First-principles data

LDA predicts that Sc5SiTe4 [I4/m] has a density of states within about 0.2 eV of the Fermi level of 0.619 states/eV per atom.
r2SCAN+SOC gives Sn2Ni2ScLa [P-3m1] a density of states within about 0.2 eV of the Fermi level of 0.434 states/eV per atom.
LDA gives the (110) surface of AgZr4 [I4/m] (5.0 Å thick layer) a density of states within about 0.2 eV of the Fermi level of 1.567 states/eV per atom.
LDA predicts that the (110) surface of MgWRh2 [P4/mmm] (8.1 Å film) has a density of states within about 0.2 eV of the Fermi level of 0.732 states/eV per atom.
HSE06 predicts that Sc3Ir2Sn [P4/mmm] has a density of states within about 0.2 eV of the Fermi level of 0.251 states/eV per atom.
BEEF-vdW gives Pt8Ta [I4/mmm] a density of states within about 0.2 eV of the Fermi level of 0.875 states/eV per atom.
r2SCAN predicts that the (100) surface of Ti5Sb [Cmmm] (12.0 Å film) has a density of states within about 0.2 eV of the Fermi level of 1.162 states/eV per atom.
r2SCAN predicts that Er2Mg [I4/mmm] has a density of states within about 0.2 eV of the Fermi level of 2.679 states/eV per atom, a mean Fermi velocity of 1.012 10⁵ m/s, a spin polarisation near the Fermi level of -64.40 % and a largest spin moment on one atom of 2.983 μB.
HSE06 gives an ultrathin sheet of TcAg2I6 [R-3] (1L) a density of states within about 0.2 eV of the Fermi level of 0.934 states/eV per atom.
r2SCAN predicts that the (100) surface of ZnPtSr2 [P2_1/m] (17.3 Å thick layer) has a density of states within about 0.2 eV of the Fermi level of 0.506 states/eV per atom.
r2SCAN gives the (11-20) surface of MoRu7 [P-6m2] (5.4 Å film) a density of states within about 0.2 eV of the Fermi level of 1.328 states/eV per atom.
LDA gives the (100) surface of ZnCuSrGe2 [P4/nmm] (4.3 Å thick layer) (remark: doubtful) a density of states within about 0.2 eV of the Fermi level of 0.442 states/eV per atom.
PBEsol gives the (001) surface of Au3In [Pmmn] (10.3 Å film) a density of states within about 0.2 eV of the Fermi level of 0.360 states/eV per atom.
rev-vdW-DF2 predicts that the (10-10) surface of PdRhO2 [R-3m] (5.2 Å thick layer) has a density of states within about 0.2 eV of the Fermi level of 0.636 states/eV per atom.
HSE06 predicts that a (110) surface slab of PdCoLaP2 (thickness ≈ 8 Å, indexed as {100} in the underlying tetragonal cell) has a density of states within about 0.2 eV of the Fermi level of 0.421 states/eV per atom.
r2SCAN gives the (101) surface of Al3Zr5 [I4/mcm] (12.0 Å thick layer) a density of states within about 0.2 eV of the Fermi level of 1.154 states/eV per atom.